Calculated properties

HISS predicts that O vacancy near the amorphous HfO2/amorphous Al2O3 interface (1.9 angstroms inside the Al2O3 (amorphous) from interface 1) (remark: one site in one model; a metastable level in HSE06; the same calculation in HSE06 missed its lab check) has an Et − Ev (+1/0), a-HfO2 of 4.14 eV.
HISS gives substitutional N on an O site near the amorphous HfO2/amorphous SiO2 interface (site with 1 Hf and 1 Si neighbors in amorphous HfO2, 0.7 Å away from interface 1) (remark: one site in one model; one charge is only metastable; the glass itself may hold the carrier; not converged with the cell's size; the same calculation in HSE06 missed its lab check) an Et − Ev (+3/+2), a-HfO2 of -0.18 eV.
HSE gives a P vacancy near the interface between HfO2 and In-terminated InP(001) (2.0 Å into the InP from interface 2, the lower cation-terminated (001) face of InP against HfO2, at a site bonded to 4 In) (remark: one site in one model; includes a wider rearrangement of the stack; this method missed its lab check) an Et − Ev (0/-1), a-HfO2 of 2.72 eV and a CTL (0/-1) depth below the a-HfO2 CBM of 2.84 eV.